DFT results

DFT (r2SCAN) run on amorphous InGaZnO4 (cooled at 3 K/ps), Ga atom (bonded to 5 O; 3.50 Å from the defect) at an O vacancy (charge 0; the missing O was bonded to 1 In, 1 Ga and 1 Zn; nearest metals Ga at 1.5 Å, Zn at 1.8 Å, In at 1.8 Å, In at 3.4 Å and Zn at 3.4 Å) (remark: not checked against measurements; a learned potential made the glass; with the core hole its sign may differ) finished: ΔEB(Ga 1s, initial state) with respect to the pristine-film Ga average = 0.31 eV, change in the atom's initial-state Ga 1s binding energy on introducing the defect = 0.06 eV